ordered Nb3Sn0.5Ge0.5C [No. 38] was studied in vdW-DF (remark: doubtful: it includes the strain energy of another functional's geometry), where its ΔH_mix relative to Nb3SnC (Cmcm) and Nb3GeC (Cmcm) equals 11.07 meV/atom.